Calculated properties

Crystal & Symmetry & Case & Functional & Result \\
\hline
titanium orthosilicate (TiSiO$_4$) & P-6m2, no. 187 & - & DFT (PBE) & lowest optical phonon at the zone centre (negative if imaginary) -44.95 cm⁻¹ \\
Ba2 O5 Sr1 V1 & I4/mcm, no. 140 & - & PBE+U & largest spin moment on one atom 0.950 μB \\
S1 Se2 Te1 Zn4 & P3m1, no. 156 & - & PET-OMat-S (machine-learned potential) & shear modulus (Hill average) 25.42 GPa; Young's modulus (Hill average) 65.81 GPa; elastic constant C11 89.26 GPa; elastic constant C12 38.97 GPa; elastic constant C13 29.04 GPa; elastic constant C33 108.3 GPa \\
ScAlO3 & I4/mcm & at 4 GPa & WC & mean electron effective mass 1.14 m_e \\